Computed values

We ran BEEF-vdW on NiSc2La (P4/mmm) and found that its energy of formation is -0.19 eV per atom. When PdHf3 (P4/mmm) is calculated with r2SCAN, the energy of formation is -0.35 eV per atom. We ran MS2 on Zr2Hf3Sc (P-62m) (remark: doubtful: it includes the strain energy of another functional's geometry) and found that its energy of formation is -0.01 eV per atom. When AlTa2C (R3m) is calculated with WC (remark: doubtful: it includes the strain energy of another functional's geometry), the energy of formation is -0.59 eV per atom.